r²SCAN+rVV10 with HSE06 band edges gives a Ce_Al center in Al2SiTe in I-42d, No. 122 (in the growth that favours it most) a formation energy (EF = Eg/2) of 3.20 eV.

r²SCAN+rVV10 gives the (100) surface of TeSeO in P21/m (ending in Se over O) a surface energy of 0.2 J/m^2.

r2SCAN gives the (0 1 0) facet of intermetallic SrRh2Ga2 in Fddd, No. 70 (top layer Ga, then SrRh2) a mean in-plane tensile surface stress of 1.8 N/m.

HSE06 gives the (1 3 0) facet of ordered PbZr0.2Ti0.8O3 in Cmm2, No. 35 (top layer O, then TiO, from the bulk band edges) an EA of 2.7 eV.